Calculated properties

Compound & Space group & Functional & Result \\
\hline
CMgSc2 & R-3m & r²SCAN & optical absorption per unit volume of a small spherical particle in water between 400 and 700 nm 25 μm²/μm³; optical absorption per unit volume of a small spherical particle in water between 700 and 1350 nm 7.6 μm²/μm³ \\
MgCu3Zn9 & C2/m & r²SCAN & reflectance at 450 nm 73 %; reflectance at 550 nm 77 %; reflectance at 633 nm 79 %; reflectance at 650 nm 79 % \\